Computed values

CsCd4N2As (P4/mmm) by PET-MAD-S 1.6 (machine-learned potential) (remark: without LO-TO splitting) -> highest zone-center phonon frequency 341 cm-1